Calculations on SiH2Br2* on tetragonal MoSi2(110) (Mo/Si termination) with optB88-vdW//rev-vdW-DF2 (remark: the same calculation in rev-vdW-DF2 missed its lab check on binding energies; some starts fell apart, so it may be short-lived) yield a harmonic Gibbs free energy of adsorption at 10 Pa and 200 °C of -0.81 eV, a harmonic Gibbs free energy of adsorption at 10 Pa and 300 °C of -0.56 eV and a harmonic Gibbs free energy of adsorption at 10 Pa and 400 °C of -0.31 eV.
Calculations on rock salt GaN with Be on 8.33% of the cation sites and Hf on 8.33% of the cation sites (stress-free, one quasi-random Ga40Be4Hf4N48 cell) with r²SCAN (remark: the same calculation in r2SCAN+rVV10 missed its lab check) yield an E − E_wz of 751.7 meV per formula unit.
With PBEsol, we obtain for layered hexagonal (held flat) AlN with Ca on 16.7% of the cation sites and Hf on 16.7% of the cation sites (clamped to the wurtzite phase's (0001) plane at 0% biaxial strain, one quasi-random Al32Ca8Hf8N48 cell) (remark: not checked against measurements) a cell length a of 3.303 Å and a unit-cell edge c of 4.612 Å.
With rev-vdW-DF2, we obtain for the decomposition of SiH2Cl2* to SiHCl2* + H* over Ni/Si-terminated NiSi(111) in the presence of preadsorbed atomic chlorine (6.9 atoms/nm²) (slab cell with a surface area of 1.16 nm²) (remark: not checked against measurements; the layer rearranges into a higher form than its reference, and a lower one may exist) a ΔE_rxn (species adsorbed separately) of 0.20 eV.
With r2SCAN-D4//ωB97X-D3(BJ), we obtain for gaseous MnCp(CO)(CNMe) (name: carbonyl(cyclopentadienyl)(methyl isocyanide)manganese) (remark: not checked against measurements; a ground state's spin is unsure; this method's vertical and adiabatic electronic energies are in an impossible order, so at least one is poor) a vertical IE of 6.25 eV and a first adiabatic ionization energy of 6.63 eV.
Calculations on B on Ga's site in ZnInGaO4 (R3m) (ordered model, neutral, 1e20 defects/cm³) with PBEsol (partly with r2SCAN force constants) + T-matrix and Boltzmann transport (remark: the same calculation in r2SCAN missed its lab check; the real, disordered material conducts heat much less well) yield a mode-averaged phonon-defect scattering rate at ν = 1.5 THz of 2.6 ns⁻¹.
Calculations on interstitial H near the Al2O3–GaAs(001) interface (As-terminated GaAs) (depth 1.0 Å in GaAs from interface 2, bottom GaAs(001) face (As-terminated) in contact with Al2O3, As coordination 1 at charge +1 and 1 at charge -1) with r²SCAN (remark: one site in one model; a metastable level in HSE06; the same calculation in HSE06 missed its lab check) yield a thermodynamic charge-state transition energy (+1/0) from the valence band top of GaAs of 0.74 eV and a thermodynamic charge-state transition energy (0/-1) from the valence band top of GaAs of 0.41 eV.
With r2SCAN ΔSCF on r2SCAN+rVV10 geometries, we obtain for a surface Ga atom (bonded to 4 O; level with the adsorbate-free surface's top heavy atom; one of 2 alike) beside intact adsorbed acetic acid on pristine β-Ga2O3(010) (θ = 0.73 nm⁻²) (remark: its lab check passed, but had no case like this; the surface is metastable, as it has a lower form; its calibration, in a metal, may not carry over; at best metastable, as a reacted form is lower; a bond of the surface opens) a Ga 2p3/2 binding energy (referenced to the vacuum level of the adsorbate-free surface, calibrated to one measured line) of 1123.13 eV.
Calculations on an O atom (neighbours Ga at 1.87 Å (which has 4 O), Ga at 1.87 Å (4 O), Zn at 1.92 Å (4 O)) in amorphous indium gallium zinc oxide with an atomic ratio of In:Ga:Zn = 1:1:2 (lower-energy rearrangement of defect-free quenched sample 7, with a broadening of 1 eV, photon energies calibrated to the peak measured for ZnO) with LAK with a full core hole on r2SCAN geometries (remark: not checked against measurements; a learned potential made the glass) yield an O K-edge σ_abs at peak 1 of 2 of 1.17 Mb and an oxygen K-edge photoabsorption cross section at peak 2 of 2 of 0.69 Mb.
With HSE06, we obtain for interstitial F in a stack of monoclinic HfO2(010) between TiN(001) electrodes with 7.5 more O per nm² (2.4 Å inside the electrode from interface 1, 9.4×10¹³ per cm²) (remark: one site in one model; the defect moves or rebonds away from this site) a fluorine Bader charge of -0.89 e.
Calculations on a free-standing ZrO2 slab (parent phase: polar orthorhombic Pca21, orientation: (010), cation layers: 6) (polar axis along c, 2×1 supercell, clean surfaces, 1 Sr substituting for Zr in the outermost cation layer, 1 O vacancy, both per 54 Å² supercell) with one-shot HSE06 on r2SCAN+rVV10 orbitals and geometries (remark: the same calculation in r2SCAN+rVV10 missed its lab check; includes a rearrangement of a face with the dopants in the middle) yield a segregation energy relative to the film centre, negative if favourable of -0.821 eV per Sr.
Calculations on an ordered monolayer of the phosphonic acid C18H39O3P (R-PO(OH)2 → RPO3H* + ½ H2, R = octadecyl) on bare Pt(111) (5 molecules per nm², 1 per cell) with r2SCAN+rVV10 on rev-vdW-DF2 geometries (remark: not checked against measurements; includes a rearrangement of the surface) yield a per-molecule reaction energy ΔE_r (from the uncoated surface and gaseous reactant, ΔE_r < 0 favorable) of -2.48 eV.